At the r2SCAN+D3(BJ) level, a neutral B monovacancy in monoclinic B2 F8 V1 in C2/m (33 atoms/cell) shows a net μ_spin per cell of 6 Bohr magnetons and a largest atomic spin magnetic moment of 2.267 Bohr magnetons.
At the MS-PBEl level, N at the O position (4-fold site) in monoclinic Au1 O2 Sr1 in C2/m (sublattice concentration 1/12) shows a net μ_spin per cell of 1 Bohr magnetons and a largest atomic spin magnetic moment of 0.481 Bohr magnetons.
According to vdW-DF-cx, a neutral Al monovacancy (site 2 of 2) in trigonal Al2 Ga1 N3 in P31m (36 atoms/cell) has a net μ_spin per cell of 3 Bohr magnetons and a largest atomic spin magnetic moment of 0.636 Bohr magnetons.
At the HSEsol level, a neutral Sb monovacancy (site 4 of 5) in triclinic Al7 As2 Sb5 in P1 (42 atoms/cell) (remark: doubtful) shows a net μ_spin per cell of 0.500 Bohr magnetons and a largest atomic spin magnetic moment of 0.063 Bohr magnetons.
According to r2SCAN+rVV10, Ru substituting for Hf in 1T-HfSe2 in P-3m1 (25% Ru) has a net μ_spin per cell of 1.916 Bohr magnetons and a largest atomic spin magnetic moment of 1.150 Bohr magnetons.
According to r2SCAN, Pb at the Cu position in monoclinic Ba2 Cu2 S1 Se2 in C2/m (sublattice concentration 1/8) has a net μ_spin per cell of 1 Bohr magnetons and a largest atomic spin magnetic moment of 0.160 Bohr magnetons.
At the r2SCAN+rVV10 level, a neutral Pd monovacancy (site 2 of 5) in tetragonal Cr1 Ga1 Pd14 in P4/mmm (32 atoms/cell) (remark: doubtful) shows a net μ_spin per cell of 4.891 Bohr magnetons.
At the r2SCAN+rVV10 level, Fe substituting for Al in L12 TiAl3 in Pm-3m (1 in 24) (remark: doubtful) shows a net μ_spin per cell of 1.922 Bohr magnetons.
According to r2SCAN+D3(BJ), As at the O position (site 1 of 4) in monoclinic Al4 O7 Sr1 in C2/c (sublattice concentration 1/28) has a net μ_spin per cell of 1 Bohr magnetons and a largest atomic spin magnetic moment of 0.342 Bohr magnetons.
At the WC level, neutral Mg on the Ti site in inverse spinel Mg₂TiO₄ in Imma (28 atoms/cell) shows a net μ_spin per cell of 1.998 Bohr magnetons and a largest atomic spin magnetic moment of 0.193 Bohr magnetons.
According to WC, O at the N position in a sheet of Al1 B2 N3 (x_O = 16.7%) has a net μ_spin per cell of 1 Bohr magnetons and a largest atomic spin magnetic moment of 0.205 Bohr magnetons.
At the AK13 level, a neutral Co-on-Y antisite in Y2CoNiO6 in R-3 (40-atom cell) (remark: doubtful: the moment doesn't fit the electron count, so bands are partly filled on this k-mesh) shows a net μ_spin per cell of 14.91 Bohr magnetons and a largest atomic spin magnetic moment of 2.775 Bohr magnetons.
At the r2SCAN level, a neutral La monovacancy in rhombohedral La1 Na1 Se2 in R3̄m (52 atoms/cell) shows a net μ_spin per cell of 3 Bohr magnetons and a largest atomic spin magnetic moment of 0.358 Bohr magnetons.
According to TM, Sb at the Te position (next to 1 Pt and 2 V) in a sheet of Pt1 Te6 V2 (sublattice concentration 1/18) (remark: doubtful) has a net μ_spin per cell of 8.489 Bohr magnetons.
According to r2SCAN+D3(BJ), W at the Zn position in LiNbO3-type ZnSnO₃ (sublattice concentration 1/8) (remark: doubtful: the moment doesn't fit the electron count, so bands are partly filled on this k-mesh) has a net μ_spin per cell of 3.016 Bohr magnetons and a largest atomic spin magnetic moment of 1.612 Bohr magnetons.
At the PBEsol level, Fe substituting for Ti (6-fold site) in Ti4AlN3 in P63/mmc (12.5% Fe) (remark: doubtful: the moment doesn't fit the electron count, so bands are partly filled on this k-mesh) shows a net μ_spin per cell of 3.598 Bohr magnetons and a largest atomic spin magnetic moment of 3.125 Bohr magnetons.
At the r2SCAN level, Fe at the Mo position (next to 4 Mo and 4 W) in cubic Mo3 W1 in Fm3̄m (x_Fe = 16.7%) (remark: doubtful: the moment doesn't fit the electron count, so bands are partly filled on this k-mesh) shows a net μ_spin per cell of 2.359 Bohr magnetons and a largest atomic spin magnetic moment of 2.669 Bohr magnetons.
At the HSE06 level, In at the Pb position (site 1 of 2) in rhombohedral O6 Pb3 Sn1 in R3̄ (x_In = 8.33%) (remark: doubtful) shows a net μ_spin per cell of 1 Bohr magnetons.
At the r2SCAN level, Ir substituting for Zn in kesterite Cu2ZnGeS4 in I-4 (1 in 4) shows a net μ_spin per cell of 3 Bohr magnetons and a largest atomic spin magnetic moment of 1.456 Bohr magnetons.
At the v2-sregTM level, neutral Al on the Sb site (site 2 of 2) in tetragonal Al5 P2 Sb3 in I4̄m2 (50 atoms/cell) shows a net μ_spin per cell of 2 Bohr magnetons and a largest atomic spin magnetic moment of 0.146 Bohr magnetons.
At the optPBE-vdW level, Cr at the Cu position (site 2 of 2) in kesterite-type Cu₂ZnGeTe₄ (sublattice concentration 1/8) (remark: doubtful: the moment doesn't fit the electron count, so bands are partly filled on this k-mesh) shows a net μ_spin per cell of 4.629 Bohr magnetons and a largest atomic spin magnetic moment of 3.739 Bohr magnetons.
According to PBEsol+SOC, Al at the Co position in monoclinic Ac2 Co1 O6 Sn1 in C2/m (sublattice concentration 1/4) (remark: not the ground state) has a net μ_spin per cell of 7.99 Bohr magnetons, a largest atomic spin magnetic moment of 2.347 Bohr magnetons and a largest single-atom μ_orb (magnitude) of 0.311 Bohr magnetons.
According to r2SCAN+rVV10, P substituting for O (5-fold site) in YVO3 in Pnma (1 in 24) has a net μ_spin per cell of 15 Bohr magnetons and a largest atomic spin magnetic moment of 1.615 Bohr magnetons.
According to r2SCAN+D3(BJ), Si substituting for Ru in Ba2LaRuO6 in P-1 (1 in 4) (remark: not the ground state) has a net μ_spin per cell of 8 Bohr magnetons and a largest atomic spin magnetic moment of 1.712 Bohr magnetons.